formula; space group; functional; remark; result
ordered In₀.₂Ga₀.₂Al₀.₆P; No. 44; DFT-PBEsol; -; "directionally averaged hole effective mass (harmonic mean) 0.290 m_0; isotropic shear modulus μ (Hill approximation) 43.38 GPa; E_VRH 110.7 GPa; Poisson's ratio from the Hill-averaged bulk and shear moduli 0.276; empirical-model Hv 6.551 GPa"
GaNaGeO₄; No. 82; r²SCAN+rVV10; -; directionally averaged hole effective mass (harmonic mean) 2.546 m_0
In2SnO5; Cmcm; DFT-r2SCAN; doubtful; directionally averaged hole effective mass (harmonic mean) 1.155 m_0
SrIn2P2; R-3m; DFT-r2SCAN; -; "directionally averaged hole effective mass (harmonic mean) 0.141 m_0; isotropic shear modulus μ (Hill approximation) 37.40 GPa; E_VRH 92.04 GPa; second-order elastic constant C11 114.3 GPa; second-order elastic constant C12 26.14 GPa"
HgRbCsGeSe₄; No. 23; DFT-HSE06; -; "directionally averaged hole effective mass (harmonic mean) 0.744 m_0; alloy formation enthalpy from the I4̄2m parent compounds Rb₂HgGeSe₄ and Cs₂HgGeSe₄ 1.753 meV/atom"
AlGa₂AsSb₂; No. 44; WC; -; directionally averaged hole effective mass (harmonic mean) 0.083 m_0
Sn₂CdBa₃O₈; No. 6; DFT-PBEsol; -; "directionally averaged hole effective mass (harmonic mean) 2.068 m_0; isotropic shear modulus μ (Hill approximation) 38.40 GPa; E_VRH 100.3 GPa; maximum zone-centre vibrational frequency of the computational cell 567.2 cm⁻¹; alloy formation enthalpy from the Pbam parent compounds Ba₂SnO₄ and Cd₂SnO₄ 13.81 meV/atom; Poisson's ratio from the Hill-averaged bulk and shear moduli 0.305"
KHI₂; No. 166; DFT-PBEsol; -; "directionally averaged hole effective mass (harmonic mean) 1.048 m_0; second-order elastic constant C11 8.02 GPa; second-order elastic constant C12 6.64 GPa; second-order elastic constant C13 7.78 GPa; second-order elastic constant C33 17.77 GPa"